Simulation summary

According to DFT (r2SCAN), Al3GaP2As2 (Amm2) (+1.6% uniaxial strain along [100]) has a length of lattice vector a of 4.005 angstrom, a lattice parameter b of 7.879 angstrom, a lattice constant c of 11.06 angstrom, a mass density of 3.449 g/cm3, a mean NN distance of 2.403 angstrom and a shortest center-to-vertex distance in the P coordination polyhedron of 2.385 angstrom.

At the LMBJ level, Zn₅S₂Se₂Te (#119) shows a calculated smallest valence-to-conduction band gap at the same k-point of 2.495 eV.

According to DFT (PBEsol), PdPt (#194) has a resistivity ρ at 300 K of 15 μΩ-cm.

According to DFT (r2SCAN), CsCl-type PdMn (under biaxial strain of -1.2% in the (001) plane) (remark: not the ground state) has a density of states N(E) averaged over approximately EF ± 0.2 eV of 0.452 states/eV per atom, a spin polarisation near the Fermi level of -38.01 %, a largest single-site spin moment (m_max) of 4.256 Bohr magnetons and an average in-plane stress (tensile positive) of 1.589 GPa. In the lab, unstrained PdMn (CuAuI type, P4/mmm) shows an ordered moment of 4.4 μB (for Mn, 298 K, neutron diffraction).

According to DFT (r2SCAN), CaS₃ (#41) (remark: doubtful) has an average ε∞ of 5.506 and an isotropically averaged refractive index n(λ → ∞) of 2.347.

According to DFT (PBEsol), RbCsN₃I (#90) has an isotropic aggregate VS of 1.463 km s⁻¹ and a Debye temperature (elastic) of 160.4 K.

According to hybrid DFT (HSE06), CrCu3 (Pm-3m) (remark: not the ground state) has a lowest optical phonon frequency at Γ (imaginary shown as negative) of 145.8 cm-1.

At the DFT (r2SCAN) level, GeCu₂O₄ (#70) (under biaxial strain of +1% in the (110) plane) (remark: without LO-TO splitting) shows an ω_max(Γ) of 776 cm-1.